PBE0-D3(BJ)//ωB97X-D3(BJ) gives the gas-phase reaction Ru(C2H5)Cp(CO)2 + Si(O)(OSiH3)2 → Ru(OSi(OSiH3)2(CH2CH3))Cp(CO)2 (second reactant: a molecular model of a silanone, which is an Si=O; surface modeled: silica) (remark: not checked against measurements) an enthalpy of reaction at 298 K of -211.4 kJ/mol.
harmonic transition-state theory on optB88-vdW//rev-vdW-DF2 predicts that the reaction MoOCl4* + B* → MoOCl3* + BCl* on Mo(321) precovered with 16.2 B per nm² (simulation cell of 1.11 nm² in the surface plane) (remark: the same calculation in rev-vdW-DF2 missed its lab check on clean surfaces' barriers; it may split as it lands; the surface itself rearranges; the search may have missed a lower arrangement of the layer; may be too fast, as any rise to the separated fragments isn't counted) has a log10(k_f/s⁻¹) at 200 °C, per site at unit coverages of -1.9, a log10(k_f/s⁻¹) at 300 °C, per site at unit coverages of 0.7 and a log10(k_f/s⁻¹) at 400 °C, per site at unit coverages of 2.5.
G0W0@ωB97X-D3(BJ)//ωB97X-D3(BJ) predicts that gaseous AlMe(NiPr2) (name: (diisopropylamido)(methyl)aluminium) (remark: not checked against measurements) has an ionization energy of occupied level 7, counted from the highest, degenerate levels grouped of 12.0 eV, an ionization energy of occupied level 8, counted from the highest, degenerate levels grouped of 12.0 eV, an ionization energy of occupied level 9, counted from the highest, degenerate levels grouped of 12.6 eV, an ionization energy of occupied level 10, counted from the highest, degenerate levels grouped of 13.3 eV, an ionization energy of occupied level 11, counted from the highest, degenerate levels grouped of 13.6 eV and an ionization energy of occupied level 12, counted from the highest, degenerate levels grouped of 13.8 eV.
HSE06 on r²SCAN geometries gives a Zn atom (bonded to 4 O at 1.94 to 2.00 Å) in a-InZnO (In:Zn = 1:2) (quenched structure 3, no defects) (remark: such values missed their lab check; a learned potential made the glass) a nuclear quadrupole coupling constant C_Q of ⁶⁷Zn of -6.1 MHz.
r²SCAN+rVV10 predicts that the etch step (*O)SiF3 + ClF3(g) → *OClF2 + SiF4(g) (ClF3 breaking the last Si-O back bond; once the site has reacted with 2 HF) on α-cristobalite SiO2(101) with 4.9 single silanols per nm² (1.63 nm² cell) (remark: not checked against measurements) has a ΔE_ads prior to reaction (< 0 when bound) of -0.57 eV, an overall reaction energy (isolated reactants to isolated products) of -0.13 eV, a ΔE_r for the most favorable site identified (isolated reactants → isolated products) of -0.57 eV and an energy of reaction from infinitely separated reactants to surface-bound products prior to desorption of -0.45 eV.
rev-vdW-DF2 gives HCO* scission to CO* + H* on Si-terminated ZrSi2 (021) (axis convention c < a < b) (remark: not checked against measurements) a Δ_rE for separately adsorbed species of -0.09 eV.
r²SCAN gives the Pt_{Si}-Bi_{Si} complex in Si (silicon) (total magnetic moment 1 μB for q = 0 and 0 μB for q = -1, metastable configuration at q = -1) (remark: the spin is unsure; this method missed its lab check) an E(0/1-) - E_VBM of 0.67 eV and an E_CBM - E(0/1-) of 0.10 eV.
r²SCAN+rVV10 gives the ligand transfer F* + HCOOH → HCOO* + HF, which hands HCOO to a top Al atom (originally bonded to 2 O and 2 F) on a-Al2O3 surface, F surface density 7.2 nm⁻² (lateral cell area of 1.11 nm²) (remark: this method missed its lab check on barriers; no saddle was found; one patch of a glass that a learned potential made; the barrier may be largely the molecule's release from another site; the ligand ends on another atom; the surface is metastable, as it has a lower form) an intrinsic activation energy (relative to the adsorbed reactant) of 1.18 eV.